Simulation summary

## Mg3ScPt12 (space group P4/mmm)
HLE17 results
average DOS within approximately ±0.4 eV of the Fermi level: 0.759 states/eV per atom

## RhCo intermetallic (space group I4_1/amd, tetragonal)
r2SCAN+rVV10 results
magnetization M: 1.5 μB/atom

## platinum boride Pt2B (space group P6_3/mmc, hexagonal), Ir on the Pt site, 1/16 substitution
DFT-PBEsol results
average DOS within approximately ±0.4 eV of the Fermi level: 0.501 states/eV per atom

## SrPdIn (space group P-62m), (10-10) surface, 6.5 Å film
DFT-r2SCAN results
E_vac − E_F: 2.6 eV